{"formula": "N-substituted 3C-SiC (F-43m, 0.926% of the Si sublattice, dopant concentration 4.5×10²⁰ cm⁻³)", "case": "periodic doping, neutral charge state, lattice vectors held at pristine r2SCAN values, 3m symmetry at the dopant, SOC off", "xc": "TASK on r2SCAN geometries", "remark": "not checked against measurements; other states lie between the host-like edges", "calculated ΔEg on doping (host-like band edges) [eV]": 0.029}
{"formula": "Nb-doped 2H-MoSe₂ (P63/mmc) with 2% of Mo sites substituted (3.2×10²⁰ cm⁻³)", "case": "non-SOC calculation, bulk layered phase, ordered array of charge-neutral dopants, undoped lattice constants from r2SCAN+rVV10", "xc": "LAK on r2SCAN+rVV10 geometries", "remark": "the same calculation in HSE06 missed its lab check", "calculated ΔEg on doping (host-like band edges) [eV]": -0.023}
{"formula": "hexagonal GaN (P63mc) in which Ge substitutes for 2.08% of the Ga (dopant concentration 9.2×10²⁰ cm⁻³)", "case": "periodic neutral impurities, r2SCAN lattice of the undoped host, spin-orbit coupling neglected", "xc": "DFT (r2SCAN)", "remark": "the same calculation in HSE06 missed its lab check", "calculated ΔEg on doping (host-like band edges) [eV]": -0.045}
{"formula": "4H-SiC (P63mc) with Sn on 0.781% of the C sites (3.8×10²⁰ cm⁻³)", "case": "periodic array of neutral dopants, site beside 4 Si (hexagonal), at the undoped r2SCAN lattice, site symmetry 3m, no spin-orbit coupling", "xc": "DFT (r2SCAN)", "remark": "the same calculation in HSE06 missed its lab check; another form is close in energy, and other methods may prefer it; other states lie between the host-like edges", "calculated ΔEg on doping (host-like band edges) [eV]": 0.046}
{"formula": "Sb-substituted 3C-SiC (F-43m, 0.926% of the Si sublattice, dopant concentration 4.5×10²⁰ cm⁻³)", "case": "periodic neutral impurities, r2SCAN lattice of the undoped host, spin-orbit coupling neglected", "xc": "TASK on r2SCAN geometries", "remark": "the same calculation in HSE06 missed its lab check", "calculated ΔEg on doping (host-like band edges) [eV]": -0.022}
{"formula": "β-Ga₂O₃ (C2/m) containing Zr_Ga defects at 6.3×10²⁰ cm⁻³ (1.67% of all Ga sites)", "case": "neutral impurity under periodic boundary conditions, site surrounded by 6 O, cell held at the undoped r2SCAN lattice, without spin-orbit coupling", "xc": "DFT (r2SCAN)", "remark": "the same calculation in HSE06 missed its lab check", "calculated ΔEg on doping (host-like band edges) [eV]": 0.052}
{"formula": "heavily doped InGaZnO₄ (R3m) in which 3.1×10²¹ aluminum atoms per cm³ replace 25% of the gallium atoms", "case": "host crystal with unmixed Ga and Zn layers at its undoped r2SCAN lattice constants, regularly spaced neutral dopants, without spin-orbit effects", "xc": "DFT (r2SCAN)", "remark": "the same calculation in HSE06 missed its lab check", "calculated ΔEg on doping (host-like band edges) [eV]": 0.137}
{"formula": "Ge-substituted 4H-SiC (P63mc, 6.25% of Si atoms replaced, dopant density 3.0×10²¹ cm⁻³)", "case": "neutral dopant in a periodic supercell, hexagonal site with 4 C neighbors, undoped r2SCAN lattice parameters, 3m site symmetry, without SOC", "xc": "TASK on r2SCAN geometries", "remark": "the same calculation in HSE06 missed its lab check; another form is close in energy, and other methods may prefer it; other states lie between the host-like edges", "calculated ΔEg on doping (host-like band edges) [eV]": 0.036}
{"formula": "β-Ga₂O₃ (C2/m) containing H_O defects at 6.3×10²⁰ cm⁻³ (1.11% of all O sites)", "case": "ordered array of neutral impurities, 3 nearest-neighbor Ga of which 1 tetrahedral, pure host's r2SCAN lattice, local symmetry Cs, spin-orbit coupling neglected", "xc": "LAK on r2SCAN geometries", "remark": "the same calculation in HSE06 missed its lab check; another form is close in energy, and other methods may prefer it", "calculated ΔEg on doping (host-like band edges) [eV]": 0.079}
{"formula": "heavily doped InGaZnO₄ (R3m) in which 1.4×10²¹ silicon atoms per cm³ replace 11.1% of the gallium atoms", "case": "host crystal with unmixed Ga and Zn layers at its undoped r2SCAN lattice constants, regularly spaced neutral dopants, without spin-orbit effects", "xc": "LAK on r2SCAN geometries", "remark": "the same calculation in HSE06 missed its lab check", "calculated ΔEg on doping (host-like band edges) [eV]": 0.015}
{"formula": "heavily doped InGaZnO₄ (R3m) in which 1.4×10²¹ tantalum atoms per cm³ replace 11.1% of the gallium atoms", "case": "host crystal with unmixed Ga and Zn layers at its undoped r2SCAN lattice constants, regularly spaced neutral dopants, without spin-orbit effects", "xc": "HSE06 on r2SCAN geometries", "remark": "this method missed its lab check", "calculated ΔEg on doping (host-like band edges) [eV]": -0.137}
{"formula": "Si₃Ge:As (P-4m2, 12.5% of Ge sites, [As] = 1.5×10²¹ cm⁻³)", "case": "ordered alloy, periodic dopants in charge state q = 0, undoped lattice parameters from r2SCAN, w/o SOC", "xc": "TASK on r2SCAN geometries", "remark": "the same calculation in HSE06 missed its lab check", "calculated ΔEg on doping (host-like band edges) [eV]": -0.141}